DFT results

| formula | case | theory | remark | Ni···Cl separation in the bond undergoing cleavage [angstrom] | Mayer bond order for the Ni-Cl bond being cleaved | Ni-Si distance (forming bond) [angstrom] | Mayer bond order of the developing nickel–silicon bond | Si-Cl distance (forming bond) [angstrom] | Mayer bond order of the developing silicon–chlorine bond |
|---|---|---|---|---|---|---|---|---|---|
| the transition state of the gas-phase insertion Ni(tmeda)Cl2 + SiF2 → Ni(SiClF2)(tmeda)Cl | singlet path; tmeda: tetramethylethylenediamine | ωB97X-D3(BJ) | spin-contaminated | 2.27 | 0.65 | 2.96 | 0.20 | 2.55 | 0.40 |